{"formula": "NiAs-type SnCu", "case": "-1% biaxial strain in the (0001) plane", "xc": "DFT (LDA)", "calculated band gap [eV]": 0.00}
{"formula": "YSc2InN4", "sg": "Cmmm", "xc": "DFT-HSE06", "wavenumber of the lowest-lying optical phonon at the Brillouin zone centre (negative if imaginary) [cm-1]": 129.7}